DFT results

## BAs (F-43m) with Si on 3.12% of the As sites (1.1×10²¹ cm⁻³), periodic array of neutral dopants, at the undoped r2SCAN lattice, no spin-orbit coupling
DFT-r2SCAN results
remark: the same calculation in HSE06 missed its lab check
hole Drude effective mass: 0.353 mₑ
unscreened plasma frequency: 2.11 eV